Calculated properties

| Formula | Symmetry | System | Method | Remark | Result |
|---|---|---|---|---|---|
| TiSiGe | Fdd2 | - | DFT-PBEsol | - | cell volume per atom 14.7 Å3/atom |
| Ba3ScZr2O9 | P-3m1 | neutral O vacancy defect (next to 1 Sc and 1 Zr), pure-element reservoirs, 30-atom supercell | DFT-HSE06 | doubtful: it includes the strain energy of another functional's geometry | formation enthalpy -1.37 eV |
| Ca2MgAu | P4/mmm | (110) surface, 5.1 Å film | sX-LDA | doubtful | work function Φ 2.87 eV |
| BaPdTe | P63/mmc | - | DFT-HSE06 | - | calculated largest Eg near the Fermi energy 0.656 eV; calculated highest occupied to lowest unoccupied eigenvalue gap 0.656 eV |
| kesterite Cu2ZnGeS4 | I-4 | As substituting for Ge, 1 in 4 | DFT-HSE06 | doubtful: it includes the strain energy of another functional's geometry | substitution energy 2.07 eV |
| CuGeAsS | R3m | (11-20) surface, 9.6 Å thick film | optB86b-vdW | - | conduction band minimum below the vacuum level 4.83 eV |
| TaSiTe | P4/nmm | nanosheet, 1L | HSE06+D3(BJ) | doubtful: it includes the strain energy of another functional's geometry | formation energy -0.37 eV atom⁻¹ |
| Ba2BiTaO6 | R-3 | Zr substituting for Ta, 1 in 4 | DFT-PBEsol | - | substitution energy 0.52 eV |
| La2Pt3Al4Sn | P-4m2 | Sn-site Ga, substitution level 1/4 | HSEsol | - | density of states within about 0.4 eV of the Fermi energy 0.490 states/eV per atom |
| TaRh | P4/nmm | neutral O interstitial, 32-atom cell, Rh-rich | DFT-HSE06 | doubtful: it includes the strain energy of another functional's geometry | formation enthalpy -2.26 eV |
| Sc3Zn9Al2 | C2/m | Sc-site Lu (12-fold site), substitution level 1/6 | DFT-HSE06 | - | density of states within about 0.4 eV of the Fermi energy 0.341 states/eV per atom |
| Cd3ZnS3Se | Cm | Zn-site Ga, substitution level 1/4 | DFT-r2SCAN | - | lattice parameter along the a axis 15.25 Å; cell length b 4.139 Å; unit-cell edge length c 7.135 Å; average bond length at the dopant site (4 nearest neighbors) 2.462 Å; relative change in mean atomic volume 1.122 % |
| La4CSe3 | P2/c | (0 1 0) surface, 8.4 Å thick film | DFT-HSE06 | - | work function Φ 2.60 eV |
| In3Bi3Te2Se4 | P1 | - | GAM | - | hole effective mass (harmonic mean over directions) 0.482 m_e; shear modulus (VRH average) 4.42 GPa; Young's modulus E in the Hill approximation 12.04 GPa; maximum zone-centre vibrational frequency of the computational cell 136.8 1/cm; Poisson's ratio (Voigt–Reuss–Hill average) 0.363; longitudinal acoustic velocity (polycrystalline average) 1.889 km s⁻¹ |
| Ga2AlB2As5 | R3m | - | DFT-HSE06 | - | calculated largest Eg near the Fermi energy 0.952 eV; calculated highest occupied to lowest unoccupied eigenvalue gap 0.952 eV |
| Eu2RuH6 | Fm-3m | (1 1 0) surface, 7.8 Å thick film | DFT-PBEsol | - | calculated E_gap 0.00 eV |
| Sn3S5Se | P31m | nanosheet, 1L | HISS | - | calculated E_gap 2.60 eV |
| La2SnSe5 | Pbam | (1 0 0) surface, 8.1 Å thick film | DFT-r2SCAN | - | conduction band minimum below the vacuum level 5.32 eV |
| Ta4ScV7 | C2221 | middle pair | TPSS | doubtful: the average over energy may be far from the value at the Fermi level itself, and can even change the other way | density of states within about 0.4 eV of the Fermi energy 1.238 states/eV per atom |
| Mg3Y3IrCuZn | P3 | neutral Ir antisite on the Mg site, 27-atom supercell | optB88-vdW | - | density of states within about 0.4 eV of the Fermi energy 0.725 states/eV per atom |
| ordered CdS0.25Se0.75 | Pmm2 | - | DFT-r2SCAN | - | calculated largest Eg near the Fermi energy 1.111 eV; calculated highest occupied to lowest unoccupied eigenvalue gap 1.111 eV |
| kesterite Cu2ZnGeTe4 | - | Cu-site Ca (site 2 of 2), substitution level 1/8 | DFT-HSE06 | doubtful | calculated largest Eg near the Fermi energy 0.296 eV |
| ordered Sn0.5Si2.5N4 | Pm | - | MACE-MPA-0 (machine-learned potential) | - | shear modulus (VRH average) 86.79 GPa; Young's modulus E in the Hill approximation 223.6 GPa; maximum zone-centre vibrational frequency of the computational cell 999.8 1/cm; mixing energy relative to Si3N4 and Sn3N4 in the P63/m structure 78.82 meV/atom; Poisson's ratio (Voigt–Reuss–Hill average) 0.288; calculated Vickers hardness (empirical relation) 13.11 GPa |
| Sn3GeSi10 | R3m | neutral Sn vacancy defect (site 1 of 3), 42-atom supercell | DFT-PBEsol | doubtful: it relaxed to a cell whose proportions differ from the given one's by over 8% | calculated highest occupied to lowest unoccupied eigenvalue gap 0.000 eV |